Computed values

Crystal; Space group; Case; Functional; Remark; Result
Au; Fm3̄m, cubic; Hf diffusion by exchange with a vacancy, Au-site substitutional–vacancy pair, vacancy also on the Au site; DFT-r2SCAN; -; "hafnium Bader net charge in the minimum-energy state 2.00 e; m_Hf, lowest-energy state 0 Bohr magnetons; relaxation volume in the lowest-energy state -4.0 Å3; shortest Hf–Au interatomic distance in the most stable configuration 2.88 Å"
amorphous Al2O3 with 7.2 OH per nm²; -; "Hf atom (in a molecule with no bond to the surface; bonded to 12 C) of intact adsorbed HfCp2Me2, coverage 0.90 per nm²"; r²SCAN on r²SCAN+rVV10 geometries; "one small patch, and a learned potential made the glass; the surface is metastable, as it has a lower form"; "ground-state Bader charge of Hf 2.12 e; final-state partial charge on Hf from Bader analysis, including the charge of the core hole 2.00 e; adsorbate's uptake of Bader electrons in response to core ionisation (overstates the charge transfer) 0.06"
W(001)/Hf₀.₅Zr₀.₅O₂ (orthorhombic)/W(001) + 6.0 O/nm²; -; "Hf atom (bonded to 6 O at 2.01 to 2.20 Å and 1 H at 2.30 Å; bonded to the added H; 3.0 Å into the orthorhombic Hf0.5Zr0.5O2 from the electrode's outer plane that the polarization points away from) at interstitial H (0.9 Å outside the electrode's outer plane that the polarization points away from) in a stack"; DFT-r2SCAN; "one small model of the interface; the stack has a lower, rebuilt form"; "ground-state Bader charge of Hf 2.68 e; electron accumulation on the atom upon its core ionization, counted over bands within approx. 1 eV of the Fermi level 0.25"
baddeleyite (ZrO₂); -; vacancy-Hf pair (Va_O–Hf_Zr), charge +2, on the O site with 3 Zr at 2.05 to 2.16 Å, atom: Hf with 6 O at 2.02 to 2.14 Å, part of the defect; DFT-r2SCAN; -; ground-state Bader charge of Hf 2.61 e
bare monoclinic-phase HfO₂ (1̄11) substrate; -; "surface Hf atom (bonded to 6 O, and to F of the adsorbate; 1.2 Å below the adsorbate-free surface's top heavy atom) beside intact adsorbed hexafluorobutadiene, 0.76 nm⁻² coverage"; r²SCAN on r²SCAN+rVV10 geometries; at best metastable, as a reacted form is lower; "ground-state Bader charge of Hf 2.66 e; final-state partial charge on Hf from Bader analysis, including the charge of the core hole 2.79 e"
w-AlN; -; Zn-Hf pair (Zn_Al–Hf_Al), charge 0, atom: Hf with 4 N at 2.00 to 2.04 Å, part of the defect; DFT-r2SCAN; -; ground-state Bader charge of Hf 2.24 e